Calculated properties

Q: What does r²SCAN+U+rVV10 give for Ti$_{3}$WP$_{6}$O$_{24}$ (No. 146)?
A: The volumetric mass density is 3.31 g cm⁻³ and the E$_{hull}$ (compound itself excluded from the hull) is 7 meV atom⁻¹.

Q: What does r2SCAN meta-GGA give for Pb$_{3}$Hf$_{6}$C$_{4}$ (No. 194)?
A: The theoretical E$_{gap}$ is 0.00 eV.

Q: What does HSE06 hybrid DFT give for BeSrPF (No. 129)?
A: The theoretical lowest direct bandgap is 2.01 eV, the volumetric mass density is 3.73 g cm⁻³ and the E$_{hull}$ (compound itself excluded from the hull) is -4 meV atom⁻¹.

Task: estimate the r2SCAN meta-GGA result for the (10$\bar{1}$7) HT-LCO surface (without spin polarization).
Answer: γ$_{surf}$ 1.46 J m-2

Task: estimate the HSE06 hybrid DFT result for CaNb2Se4 (Pbcn).
Answer: theoretical E$_{gap}$ 1.11 eV

Q: What does r²SCAN+U give for FeMg$_{12}$Li$_{3}$O$_{16}$ (No. 229)?
A: The volumetric mass density is 3.55 g cm⁻³ and the E$_{hull}$ (compound itself excluded from the hull) is 18 meV atom⁻¹.

Q: What does HSE06 hybrid DFT give for Ba3Ca2Si2N6 (C2/c)?
A: The theoretical E$_{gap}$ is 2.63 eV.

Q: What does r²SCAN+rVV10 give for Bi$_{8}$Pd$_{3}$Rh (No. 148)?
A: The bulk modulus B$_{0}$ is 87 GPa.